Calculated properties

## gaseous GaMe2(nPr), name: dimethyl(propyl)gallium
binary-encounter-Bethe (BEB) theory on G0W0 levels//ωB97X-D3(BJ) results
remark: not checked against measurements
total electron-impact ionization cross section at 70 eV: 18.9 Å²
total electron-impact ionization cross section at 100 eV: 18.3 Å²
total electron-impact ionization cross section at 200 eV: 14.6 Å²
total electron-impact ionization cross section at 500 eV: 8.72 Å²
total electron-impact ionization cross section at 1000 eV: 5.38 Å²

## InGaZnO$_4$ (amorphous, quench rate = 3 K/ps), O atom (neighbours Ga at 1.77 Å (which has 4 O), Zn at 1.94 Å (4 O), In at 2.15 Å (5 O); 1.8 Å from the defect) at an O vacancy (charge +2; the missing O was bonded to 1 In, 1 Ga and 1 Zn; nearest metals Ga at 2.2 Å, In at 2.3 Å, Zn at 2.3 Å, Zn at 2.7 Å and Zn at 3.2 Å), 1 eV broadening applied, energy calibrant: measured ZnO peak
r²SCAN with half a core hole results
remark: such values missed their lab check; a learned potential made the glass
leading-edge position of the O K-edge XAS at σ$_{abs}$ = 0.25 Mb: 531.93 eV
center of mass of the O K-edge XAS spectrum between 528 and 548 eV: 539.03 eV
energy position of peak 1 of 3 in the O K-edge X-ray absorption near-edge structure: 534.1 eV
absorption peak position E$_{peak}$ at the O K edge (peak 2 of 3): 541.2 eV
energy of the 3rd of 3 absorption maxima at the oxygen K edge: 545.8 eV

## Cl on the Si site at the Si-terminated NiSi$_2$(111)/Si-terminated 3C-SiC(111) coincidence interface, one solute atom per 1.13 nm², with SiC strained 2.9% and 2.9% to fit a 9:13 surface-cell match at 13.9° rotation
GGA-PBEsol results
remark: not checked against measurements; an idealized interface, with no sites tried inside the SiC
energy of the solute at its most stable segregation site minus that on a substitutional site in bulk NiSi$_2$: -1.50 eV

## hydrogen interstitial (H_i) in a-Ga-Sn-Zn-O with Ga:Sn:Zn = 1:2:4, average over sites
HISS results
remark: a learned potential made the glass; not checked against measurements
(+/−) charge transition level below the CBM: -0.03 eV
E$_C$ − ε(+1/-1) after any downhill hop in each charge state: -0.03 eV
E$_c$ − E(+1/-1) (q = -1: hydride only): -0.52 eV